Simulation summary

At the r2SCAN meta-GGA level, a pair made of S on the O site and a Zn vacancy in zinc(II) oxide (charge 0, Cs symmetry, local vibrational mode: the 2nd highest of 4 found about its light atoms, mostly of atoms other than the defect's S, in a phonon gap) shows a normalized kinetic energy distribution (KED) weight in the mode for a neighboring O atom 1.75 Å away from the defect's S of 0.65 and a mode kinetic energy fraction on the defect S of 0.10. At the DD-r2SCAN level, Ir on the Ti site in rutile titania (net spin moment: 0 μB for charge -1, 1 μB for charge -2) (remark: depends on the cell's size; such values missed their lab check) shows a relaxation energy in charge state -1, from the equilibrium geometry of charge state -2 of 0.77 eV, a S (q = -1, from the q = -2 geometry) of 20, an effective vibrational energy ħΩ of the charge -1 state along the -1/-2 configuration coordinate of 30 meV and an effective vibrational energy ħΩ of the charge -2 state along the -1/-2 configuration coordinate of 26 meV. According to harmonic transition-state theory on r2SCAN+rVV10//rev-vdW-DF2, the reaction CH3N(CH)CH* → CH3NCH* + CH* on Pt(111) (remark: the same calculation in rev-vdW-DF2 missed its lab check on barriers) has a log10 of the forward rate coefficient in s⁻¹ at 200 °C of 2.5, a log10 of the forward rate coefficient in s⁻¹ at 300 °C of 4.5, a log10 of the forward rate coefficient in s⁻¹ at 400 °C of 6.0 and a base-10 logarithm of the per-site reverse rate constant in s⁻¹ at 300 °C and unit coverages of -1.6. At the PW6B95-D3(BJ)//ωB97X-D3(BJ) level, the gas-phase ligand exchange MoBr4 + Al(CH3)3 → Mo(CH3)Br3 + Al(CH3)2Br (remark: not checked against measurements) shows an enthalpy of reaction at 298 K of -44.7 kJ mol⁻¹. According to r2SCAN+rVV10//rev-vdW-DF2, Ta(CH3O)5* + H* → Ta(CH3O)4* + CH3OH* on the N-terminated ε-TaN(10-11) surface (remark: this method puts whole depositions too far uphill) has a ΔE of reaction with adsorbates at infinite separation of 0.48 eV. According to binary-encounter-Bethe (BEB) theory on G0W0 levels//ωB97X-D3(BJ), gaseous NiOCl (name: chlorooxonickel) (remark: not checked against measurements) has a total EI cross section (12 eV) of 0.0842 Å², a total EI cross section (15 eV) of 0.941 Å², a total EI cross section (20 eV) of 2.57 Å², a total EI cross section (30 eV) of 4.86 Å², a total EI cross section (50 eV) of 7.04 Å² and a total EI cross section (70 eV) of 7.76 Å². According to r2SCAN meta-GGA, a Ga vacancy with added 2 H near the interface of Al2O3 on As-terminated In0.5Ga0.5As(001) (distance from interface 1 5.4 Å, within In0.5Ga0.5As, upper (001) face ending in As and adjoining Al2O3) (remark: one site in one model; the defect moves or rebonds away from this site; not checked against measurements) has a ΔE_rxn for passivation at EF = (EC + EV)/2 of In0.5Ga0.5As (molecular H2 reservoir, negative = exothermic) of -0.59 eV. At the r2SCAN ΔSCF on r2SCAN+rVV10 geometries level, a C atom (bonded to 3 H and N; one of 8 alike) of intact adsorbed Zr(NMe2)4 on pristine (010) facet of Pnma NiSi (smallest lattice constant b) (adsorbate coverage of 0.44 per nm²) (remark: not checked against measurements; the thin slab distorts; the surface is metastable, as it has a lower form; partly dissociated, with a bond stretched by over 18%; a charge-transfer final state, so the main line may lie higher) shows a core-level C 1s binding-energy shift (relative to C bonded to 3 H and N in gaseous Zr(NMe2)4, a mean over 8 such atoms, after adding the adsorbate-free surface's work function) of -0.23 eV and a final-state (screening) part of the C 1s shift (relative to C bonded to 3 H and N in gaseous Zr(NMe2)4, a mean over 8 such atoms, after adding the adsorbate-free surface's work function) of -1.55 eV.